Calculated properties

| compound | symmetry | system | theory | remark | result |
|---|---|---|---|---|---|
| ordered Mg0.5Hg0.5Te | R3m, #160 | (01-18)-oriented surface, another cut | r2SCAN+rVV10 | - | surface formation energy 0.4 J m⁻² |
| RbK15Bi8Cl40 | P1 | - | HSEsol | - | calculated Eg (with SOC) 3.57 eV; mass per unit volume 3.60 g cm⁻³; E_compound − E_competing phases 0 meV atom⁻¹ |
| MnFe3O5 | Cmcm | - | r2SCAN+U+rVV10 | - | volume 10 Å³/atom |
| NiSiO3 | C2/c | neutral O vacancy | r2SCAN+U | - | vacancy-induced Δμ_tot 0.00 Bohr magnetons |
| Ag6BaSn2 | R-3m, #166 | - | r2SCAN+rVV10 | - | mass per unit volume 8.11 g cm⁻³; E_compound − E_competing phases 163 meV atom⁻¹; crystal binding energy relative to isolated atoms 3.22 eV/atom; total density of states (TDOS) at EF 0.40 per eV per atom |
| InSe3Si | P-31m, #162 | - | DFT-r2SCAN | - | r2SCAN electronic dielectric constant 7.69 |
| KCo(C2H8N2)(CO3)2·H2O | P2/c, #13 | (0 1 0)-oriented surface, no spin | r2SCAN+U+rVV10 | - | VBM depth below vacuum 5.8 eV |
| CeNi3In6 | Pmmn | - | DFT-r2SCAN | the magnetic order is undecided | net spin moment 0.0 μ_B/atom |
| MgBe2Te3 | Cc | atoms: as cut | G0W0 from r2SCAN | - | calculated electronic energy gap Eg in the G0W0 approximation 3.34 eV |
| Ca11F12O12Pb | P1, #1 | - | DFT-r2SCAN | - | volume 13 Å³/atom |
| Sr4Cr3O9 | P3 | - | DFT-HSE06 | - | calculated minimum direct band gap 1.38 eV |
| RhRuSc2 | Fm-3m, #225 | - | r2SCAN+rVV10 | - | compression modulus 157 GPa |
| Ni3Rh3Ta2 | Pmmm, #47 | - | DFT-PBEsol | - | rigidity modulus 130 GPa; Young's modulus of elasticity 336 GPa |
| cubic perovskite BaO3Zr | - | - | DD-RSH-CAM with spin-orbit coupling | - | calculated excess of the smallest direct bandgap over the fundamental bandgap at the DD-RSH-CAM level 0.31 eV |
| N4Nd4Sm | C2/m, #12 | (1 0 1)-oriented surface | DFT-r2SCAN | - | surface formation energy 0.9 J m⁻² |
| Ca4O20Si4Ti3Zr | P-1, #2 | (1 1 -2)-oriented surface | DFT-r2SCAN | - | VBM depth below vacuum 6.7 eV |